Simulation summary

[r2SCAN+rVV10] CaTc2O8 (space group No. 164): effective hole mass parallel to the ab plane = 5.6 m_0, effective hole mass along the crystallographic c axis = 4.0 m_0
[r2SCAN] KSm(SO4)2·H2O (space group No. 14): hole effective mass along a direction 10° from [101] = 11 m_0, hole effective mass along [010] = 17 m_0, hole effective mass along a direction 9° from [10−1] = 26 m_0
[r2SCAN+rVV10] K2LiCaBr5 (space group No. 36): hole effective mass along the a axis = 2.4 m_0, effective hole mass along the crystallographic c axis = 4.9 m_0, hole effective mass along [010] = 40 m_0
[r2SCAN+rVV10] LiZnH3 (space group No. 11): valence-band hole effective mass at an angle of 2° to a = 0.42 m_0, hole effective mass along [010] = 0.68 m_0, hole effective mass at 2° from the normal to the ab plane = 9.9 m_0